Mg2SnSe4 [I-42m]; PET-OMat-S (machine-learned potential); bulk modulus 23 GPa
PbSi4C5 [I-4]; mBJ; hole mass (harmonic mean over directions) 1.253 m_e
Ag2ScF5 [Immm], under 1.5 GPa; HSE12s; computed band gap 3.88 eV
Zn3AgCu2 [P4/mmm]; WC; density of states within about 0.2 eV of the Fermi level 0.251 states/eV per atom
BiAsSe3 [R3m], under 3 GPa; PET-OMat-S+D3(BJ) (machine-learned potential) (remark: without LO-TO splitting); highest zone-center phonon 238 cm⁻¹
Rb4KH5 [R-3m]; DFT-LDA; bulk modulus 16 GPa
NbW2C2 [R-3m]; GGA-PBEsol; formation energy -0.28 eV per atom
SbTe5 [P2/m]; DFT-LDA (remark: doubtful: it includes the strain energy of another functional's geometry); formation energy 0.01 eV per atom
In4LaY [F-43m]; mBEEF; volume 26.0 Å³ per atom
Sc3ZnS [Pm-3m]; HSE06 hybrid DFT; Poisson's ratio (Hill average) 0.222; longitudinal speed of sound in a polycrystal 6.541 km/s; transverse speed of sound in a polycrystal 3.909 km/s; elastic Debye temperature 461.8 K
RbTaF3 [Pm-3m], (001) in-plane biaxial strain of -2.25%, no out-of-plane cell relaxation; HSE06 hybrid DFT; density of states within about 0.2 eV of the Fermi level 0.825 states/eV per atom; energy relative to the unstrained cell 9.356 meV/atom; mean in-plane stress, positive in tension -4.623 GPa
Hf3SnSe6Te2 [P2/m]; r2SCAN meta-GGA (remark: doubtful: it includes the strain energy of another functional's geometry); formation energy -1.14 eV per atom